{"formula": "amorphous InZnO_x (In/Zn = 1/5)", "case": "O atom (neighbours Zn at 1.89 Å (which has 3 O), Zn at 1.97 Å (4 O), Zn at 2.01 Å (4 O), In at 2.23 Å (4 O); 3.37 Å from the defect) at an O vacancy holding one H (charge 0; as H on metal; the missing O was bonded to 3 In; nearest metals In at 2.1 Å, In at 2.2 Å, In at 2.8 Å, In at 3.5 Å and Zn at 3.6 Å)", "xc": "LAK on r2SCAN geometries", "remark": "not checked against measurements; a learned potential made the glass; it may ionize in a larger cell; this form is never the stable one in HSE06", "isotropic ¹⁷O hyperfine coupling [MHz]": -77.0, "principal ¹⁷O hyperfine value (smallest in size) [MHz]": -66.0, "principal ¹⁷O hyperfine value (middle in size) [MHz]": -66.0, "principal ¹⁷O hyperfine value (largest in size) [MHz]": -98.0}
{"formula": "amorphous InGaO_x (In/Ga = 1/1)", "case": "O atom (neighbours Ga at 1.96 Å (which has 5 O), Ga at 1.99 Å (4 O), In at 2.31 Å (6 O), In at 2.41 Å (7 O); 2.33 Å from the defect) at an O vacancy with one H 3.1 Å away (charge 0; as H on metal; the missing O was bonded to 1 In and 2 Ga; the metals nearest to the vacant site are Ga at 1.9 Å, Ga at 2.2 Å, In at 2.2 Å, Ga at 2.6 Å and Ga at 3.5 Å)", "xc": "LAK on r2SCAN geometries", "remark": "not checked against measurements; a learned potential made the glass; it may ionize in a larger cell; this form is never the stable one in HSE06", "isotropic ¹⁷O hyperfine coupling [MHz]": -41.4, "principal ¹⁷O hyperfine value (smallest in size) [MHz]": -31.7, "principal ¹⁷O hyperfine value (middle in size) [MHz]": -31.9, "principal ¹⁷O hyperfine value (largest in size) [MHz]": -60.6}
{"formula": "amorphous 4:1:1 indium-gallium-zinc oxide", "case": "O atom (neighbours Ga at 1.83 Å (which has 3 O), In at 2.16 Å (5 O), In at 2.20 Å (6 O); 4.43 Å from the defect) at an O vacancy holding one H (charge 0; as H on metal; the missing O was bonded to 3 In; nearest metals In at 1.9 Å, In at 2.3 Å, In at 2.8 Å, In at 3.1 Å and Ga at 3.1 Å)", "xc": "HSE06 on r2SCAN geometries", "remark": "not checked against measurements; a learned potential made the glass; the structure isn't a minimum in HSE06; this form is never the stable one in HSE06", "isotropic ¹⁷O hyperfine coupling [MHz]": -44.6, "principal ¹⁷O hyperfine value (smallest in size) [MHz]": -29.4, "principal ¹⁷O hyperfine value (middle in size) [MHz]": -30.3, "principal ¹⁷O hyperfine value (largest in size) [MHz]": -74.0}
{"formula": "amorphous Ga2O3", "case": "O atom (neighbours Ga at 1.90 Å (which has 3 O), Ga at 1.99 Å (6 O), Ga at 2.01 Å (4 O), Ga at 2.24 Å (5 O); 2.77 Å from the defect) at an O vacancy holding one H (charge 0; as H on metal; the missing O was bonded to 3 Ga; nearest metals Ga at 2.0 Å, Ga at 2.1 Å, Ga at 2.1 Å, Ga at 3.0 Å and Ga at 3.2 Å)", "xc": "HSE06 on r2SCAN geometries", "remark": "not checked against measurements; a learned potential made the glass; this form is never the stable one in HSE06", "isotropic ¹⁷O hyperfine coupling [MHz]": -59.1, "principal ¹⁷O hyperfine value (smallest in size) [MHz]": -47.0, "principal ¹⁷O hyperfine value (middle in size) [MHz]": -47.2, "principal ¹⁷O hyperfine value (largest in size) [MHz]": -83.2}